{"formula": "TiNbO₃(PO₄)", "sg": "P1", "xc": "r2SCAN meta-GGA", "density ρ [g cm⁻³]": 4.12, "cohesive energy Ec [eV/atom]": 6.28}
{"formula": "tin tungsten oxide (Sn₈W₈O₃₃)", "sg": "P1", "xc": "r2SCAN+U", "density ρ [g cm⁻³]": 7.35, "E_hull (compound itself excluded from the hull) [meV/atom]": 44}
{"formula": "Co₃Pt intermetallic", "sg": "P2/m", "xc": "r2SCAN meta-GGA", "density ρ [g cm⁻³]": 12.66, "E_hull (compound itself excluded from the hull) [meV/atom]": 90, "cohesive energy Ec [eV/atom]": 4.99, "total density of states (TDOS) at EF [per eV per atom]": 0.84}
{"formula": "osmium iridium aluminum silicide (Os₃IrAl₅Si)", "sg": "P4mm", "xc": "GGA-PBEsol", "density ρ [g cm⁻³]": 11.42, "E_hull (compound itself excluded from the hull) [meV/atom]": 12, "total density of states (TDOS) at EF [per eV per atom]": 0.19}
{"formula": "Lu₂AgGa intermetallic", "sg": "Fm-3m", "xc": "r2SCAN meta-GGA", "density ρ [g cm⁻³]": 10.13, "E_hull (compound itself excluded from the hull) [meV/atom]": 12, "cohesive energy Ec [eV/atom]": 4.08, "total density of states (TDOS) at EF [per eV per atom]": 0.44}
{"formula": "potassium copper zirconium oxide (KCu₃Zr₂O₆)", "sg": "P6₃/mcm", "xc": "r2SCAN meta-GGA", "density ρ [g cm⁻³]": 4.71, "E_hull (compound itself excluded from the hull) [meV/atom]": 68, "cohesive energy Ec [eV/atom]": 5.62}
{"formula": "Ti₂CrOs₃ intermetallic", "sg": "P-3m1", "xc": "r2SCAN meta-GGA", "density ρ [g cm⁻³]": 13.95, "E_hull (compound itself excluded from the hull) [meV/atom]": 78, "cohesive energy Ec [eV/atom]": 6.66, "total density of states (TDOS) at EF [per eV per atom]": 0.28}
{"formula": "potassium tin trichloride", "sg": "P2₁2₁2₁", "xc": "r2SCAN+rVV10", "density ρ [g cm⁻³]": 3.01, "cohesive energy Ec [eV/atom]": 3.33}
{"formula": "ScTi5N4", "sg": "Pmmm", "xc": "r2SCAN meta-GGA", "density ρ [g cm⁻³]": 4.77, "E_hull (compound itself excluded from the hull) [meV/atom]": 26, "cohesive energy Ec [eV/atom]": 6.35, "total density of states (TDOS) at EF [per eV per atom]": 0.45}
{"formula": "Ti4Au3TlC2", "sg": "P-6m2", "xc": "r2SCAN+rVV10", "density ρ [g cm⁻³]": 11.09, "E_hull (compound itself excluded from the hull) [meV/atom]": 62, "cohesive energy Ec [eV/atom]": 5.47, "total density of states (TDOS) at EF [per eV per atom]": 0.39}
{"formula": "titanium tantalum silicide (TiTa₃Si₂)", "sg": "Cmmm", "xc": "r2SCAN meta-GGA", "density ρ [g cm⁻³]": 11.30, "E_hull (compound itself excluded from the hull) [meV/atom]": -10, "cohesive energy Ec [eV/atom]": 6.97, "total density of states (TDOS) at EF [per eV per atom]": 0.61}
{"formula": "cesium calcium beryllium chloride (Cs₂CaBeCl₆)", "sg": "Fm-3m", "xc": "r2SCAN meta-GGA", "density ρ [g cm⁻³]": 3.34, "E_hull (compound itself excluded from the hull) [meV/atom]": 159, "cohesive energy Ec [eV/atom]": 3.65}